Computed values

GaAlSi2Se2 (space group No. 164), temperature: 300, mass of: Ga, mass: 130.0 by Boltzmann equation in r²SCAN+D4, with Ga's mass set to 130 => share of the lattice thermal conductivity that is tunnelling between modes at 300 K by the Boltzmann equation in r2SCAN, with one element's mass changed 0.52 %, share of the heat-carrying phonons' scattering that is by four-phonon collisions at 300 K by the Boltzmann equation in r2SCAN, with one element's mass changed 7.8 %, free path beyond which half of the heat is carried at 300 K by the Boltzmann equation in r2SCAN, with one element's mass changed 84.6 nm, lattice thermal conductivity along a at 300 K by the Boltzmann equation in r2SCAN, with one element's mass changed 25.92 W/(m K), lattice thermal conductivity along b at 300 K by the Boltzmann equation in r2SCAN, with one element's mass changed 25.92 W/(m K), lattice thermal conductivity along c at 300 K by the Boltzmann equation in r2SCAN, with one element's mass changed 0.74 W/(m K)